crystal, symmetry, case, functional, remark, total magnetic moment per atom [Bohr magnetons per atom]
Hf2Mn3Fe, R-3m, -, vdW-DF-cx, -, 0.50
Fe4GaZn, P-1, -, HSE06, -, 1.84
MnRuNiAl, F-43m, -, r2SCAN+SOC, -, 1.02
MnAl2Te4, I-42m, +1.12% shear strain between [001] and [110], mTASK, -, 0.00
LaFeF6, Fm-3m, +0.8% biaxial strain in the (110) plane, r2SCAN, -, 0.62
Cu4MnSe4, I-42m, at 16 GPa, PBEsol, -, 0.33
SbCoF6, R-3, -, PBEsol, -, 0.35
LiMn3S4F2, P-3m1, "+2% uniaxial strain along [11-20], other dimensions held", HSE06, -, 1.20
FeIr2Rh, I-4m2, at 4 GPa, LDA, -, 0.34
Ba3Mn2O5, Immm, on the lattice of Ba3Cu2O5, HSE06, -, 0.73
PtTiTe3S, P3m1, -, r2SCAN+SOC, -, 0.03
MnFeO2, P4/mmm, -, rVV10+SOC, -, 1.71
NiZrF6, R-3, -, HISS, -, 0.25
ScZrCoZn, P4mm, -, WC, -, 0.16
Ti2PbO2, I4/mmm, -, PBEsol, -, 0.21
IrCo2Al2Ga, I4/mmm, -, PBEsol+SOC, -, 0.06
TiV2O4, Imma, -, PBEsol, -, 0.00
CrPdNi4, F-43m, -, HSE06, not the ground state, 1.21
CaCrF6, R-3m, on the lattice of SrCrF6, PBEsol, -, 0.25
RbFeSe2, C2/c, -, mTASK, -, 0.00
TaRhCoMn, I-4m2, -, optB88-vdW, -, 0.00
TiCoGe, P-62m, -, BEEF-vdW, -, 0.13
VO2 (vanadium dioxide), P6_3/mmc, -, r2SCAN+D3(BJ)+SOC, -, 0.28
CoBi2O6, P-31m, "+2.4% uniaxial strain along [0001], other dimensions held", r2SCAN, doubtful: two programs disagree under PBEsol, 0.34